Computed values

crystal	space group	system	theory	remark	result	experiment
CdBiSbO6	P312, trigonal	-	r²SCAN+rVV10	-	volumetric mass density 7.48 g/cc; energy relative to the most stable decomposition products 75 meV/atom; cohesive energy (E_coh) 3.95 eV/atom	-
ZrMgSc2Sb4	I4/mmm, tetragonal	-	r2SCAN	-	volumetric mass density 5.60 g/cc; energy relative to the most stable decomposition products 68 meV/atom; cohesive energy (E_coh) 4.02 eV/atom; D(E_F) 0.17 per eV per atom	-
Si4BAsO12	P1, triclinic	-	DD-r²SCANH with spin-orbit coupling	-	calculated bandgap energy 8.40 eV	-
Ca3Cu4Ge4	Immm	-	PBEsol	-	heat of formation -0.43 eV/atom	-
Al38Ga8B2N48 doped with tin and strained to −1.5%	-	-	HSE (32% exact exchange)	-	energy of formation from the unstrained binaries 104 meV per cation	-
α-Ga2O3	R-3c, rhombohedral	-	r²SCAN+rVV10	-	heat of formation -2.14 eV/atom	Ga2O3 (β, C2/m): formation enthalpy -260.3 kcal/mol (298 K)
NV⁻ center in diamond with Ge at the cap site under (−1.5, +0.1, 0)% strain	-	-	r²SCAN energies of spin-polarised determinants	-	singlet–triplet splitting E(singlet) − E(triplet) 0.18 eV	-
fcc Cs(111) surface	-	a different cut	r²SCAN+rVV10	perhaps lowered by a distortion	surface energy γ 0.11 J m-2	-
CuGaS2, doped with 10^19 cm⁻³ Li, grown at 950 °C with anion share 1 and copper share 1	-	-	VASP (PBEsol)	a lower limit	log₁₀ of the solute saturation concentration in cm⁻³ 21.50	-
Bi2ZnO4	Pbcn	-	r²SCAN+D4	-	magnetic moment 0.00 μ_B/atom	-
Ca2PCl	I4_1/amd, tetragonal	-	r²SCAN+rVV10	-	volumetric mass density 2.47 g/cc; energy relative to the most stable decomposition products -32 meV/atom; cohesive energy (E_coh) 4.30 eV/atom	-
Pd overlayer on Pt(111) at a temperature of 150 °C	-	-	our DFT code (PBE)	-	d-band center -1.88 eV; lowest second-layer exchange energy -0.05 eV; adsorption energy of CO -1.80 eV; metal–adsorbate stretching frequency of CO adsorbed atop 464 cm^-1	-